crystal & space group & theory & result \\
\hline
CdNi$_4$ & No. 87 & r2SCAN meta-GGA & bulk modulus 166 GPa \\
NiMn$_3$Nb$_2$(10$\bar{1}$0) & No. 194 & r2SCAN meta-GGA & work function 4.01 eV \\